Calculated properties

We ran DFT (r2SCAN) on a sheet of SnZnS2 (remark: doubtful: it includes the strain energy of another functional's geometry) and found that its formation energy from the elements is -0.55 eV per atom.
We ran PET-OMAD-S (machine-learned potential) on VWIr4 (space group P2/c) (2 + 2 superlattice) and found that its average volume per atom is 14.1 Å³/atom.
When Cu2ScAlO4 (space group R-3m) (1 + 1 superlattice) is calculated with BLYP, the average volume per atom is 12.1 Å³/atom.
We ran DFT (PBEsol) on CaIrPtGe2 (space group P4/nmm) and found that its formation energy from the elements is -0.75 eV per atom.
When Zr8Rh2CuAg (space group Pmmm) (1 + 1 superlattice) is calculated with AM05, the DOS within ~0.4 eV of EF is 0.692 states/eV per atom.
We ran DFT (r2SCAN) on Cr2TiTe2Se2 (space group Cm) (1 + 1 superlattice) and found that its average volume per atom is 22.9 Å³/atom.
We ran hybrid DFT (HSE06) on ordered Si0.5Ge0.5O2 (space group I-4) (1 + 1 superlattice) and found that its average volume per atom is 15.8 Å³/atom.
When ordered Sc0.5In0.5N (space group Pmm2) (3 + 3 superlattice) is calculated with hybrid DFT (HSE06), the calculated band gap is 2.05 eV.
When Cu2Ni2InSb (space group Imm2) (1 + 1 superlattice) is calculated with DFT (r2SCAN), the formation energy from the elements is 0.07 eV per atom.
We ran DFT (r2SCAN) on Ta3Ti3Ge2 (space group R-3) (2 + 2 superlattice) and found that its average volume per atom is 16.5 Å³/atom.
When Cs2LaScCd2S6 (space group C2/m) (1 + 1 superlattice) is calculated with DFT-LDA, the formation energy from the elements is -1.51 eV per atom.
We ran hybrid DFT (HSE06) on Pd2AgAl (space group P4/mmm) and found that its DOS within ~0.4 eV of EF is 0.242 states/eV per atom.